{"compound": "Hf3ZrO8", "space_group": "P1", "system": "P dopant on an O site (PO) (site 8 of 8), 1 in 16", "method": "DFT-PBE", "remark": "doubtful", "energy of substitution [eV]": 7.82}
{"compound": "SnPtS2Se2", "space_group": "P3m1", "system": "Ga dopant on a Sn site (GaSn), 1 in 4", "method": "r2SCAN+D3(BJ)", "energy of substitution [eV]": 0.34}
{"compound": "MoSTe", "space_group": "P3m1", "system": "Sb dopant on a Te site (SbTe) (site 3 of 4), 1 in 12", "method": "MACE-MPA-0+D3(BJ) (machine-learned potential)", "energy of substitution [eV]": 0.53}
{"compound": "ZnAl2O4", "space_group": "I41/amd", "system": "Sb dopant on a Zn site (SbZn), 1 in 4", "method": "DFT-PBEsol", "remark": "doubtful", "energy of substitution [eV]": 5.43}